{"formula": "tetragonal tantalum molybdenum boride (TaMo2B2)", "sg": "P4/mbm", "xc": "PBEsol+DMFT", "largest lasting moment of a d shell in the paramagnet [μB]": 0.011, "largest instantaneous moment of a d shell [μB]": 1.709, "mass enhancement of the quasiparticles": 1.056}
{"formula": "BaCuSi2O6", "sg": "I4/mmm", "xc": "PBEsol+DMFT", "largest lasting moment of a d shell in the paramagnet [μB]": 0.830, "largest instantaneous moment of a d shell [μB]": 0.932}
{"formula": "tetragonal Ta-V-Pd compound TaVPd6", "sg": "P4/mmm", "xc": "PBEsol+DMFT", "largest lasting moment of a d shell in the paramagnet [μB]": 2.632, "largest instantaneous moment of a d shell [μB]": 2.946}
{"formula": "YRh2Sn", "sg": "I4/mmm", "case": "(100) surface, 4.5 Å film", "xc": "PBEsol+DMFT", "largest lasting moment of a d shell in the paramagnet [μB]": 0.032, "largest instantaneous moment of a d shell [μB]": 1.150, "mass enhancement of the quasiparticles": 1.097}
{"formula": "monoclinic copper manganese bismuth selenide (CuMnBiSe3)", "sg": "P2_1/m", "case": "(010) facet, 7.9 Å thick film", "xc": "PBEsol+DMFT", "remark": "not the ground state", "largest lasting moment of a d shell in the paramagnet [μB]": 4.786, "largest instantaneous moment of a d shell [μB]": 4.809}
{"formula": "orthorhombic Ti-Ni-Al compound Ti4NiAl7(001) surface", "sg": "Immm", "case": "6.0 Å thick film", "xc": "PBEsol+DMFT", "largest lasting moment of a d shell in the paramagnet [μB]": 0.495, "largest instantaneous moment of a d shell [μB]": 1.728, "mass enhancement of the quasiparticles": 1.382}
{"formula": "Mn2CoSb", "sg": "F-43m", "xc": "PBEsol+DMFT", "largest lasting moment of a d shell in the paramagnet [μB]": 3.287, "largest instantaneous moment of a d shell [μB]": 3.483}
{"formula": "trigonal potassium iron molybdenum oxide (KFeMo2O8)", "sg": "P-3", "case": "V_Mo (q = 0) defect, 36-atom supercell", "xc": "PBEsol+DMFT", "largest lasting moment of a d shell in the paramagnet [μB]": 4.657, "largest instantaneous moment of a d shell [μB]": 4.692}
{"formula": "hexagonal Nb4B2SnAs", "sg": "P-6m2", "xc": "PBEsol+DMFT", "largest lasting moment of a d shell in the paramagnet [μB]": 0.056, "largest instantaneous moment of a d shell [μB]": 1.706}
{"formula": "trigonal zirconium nickel germanide (ZrNi6Ge6)", "sg": "P-31m", "case": "V_Ge (q = 0) defect (site 2 of 3), 39-atom supercell", "xc": "PBEsol+DMFT", "largest lasting moment of a d shell in the paramagnet [μB]": 0.075, "largest instantaneous moment of a d shell [μB]": 0.991}
{"formula": "Fe13Co3", "sg": "P4/mmm", "case": "neutral Fe-on-Co antisite (site 3 of 3), 32-atom cell", "xc": "PBEsol+DMFT", "largest lasting moment of a d shell in the paramagnet [μB]": 2.104, "largest instantaneous moment of a d shell [μB]": 2.509}
{"formula": "Mn2GeS4", "sg": "Fd-3m", "xc": "PBEsol+DMFT", "largest lasting moment of a d shell in the paramagnet [μB]": 4.484, "largest instantaneous moment of a d shell [μB]": 4.531}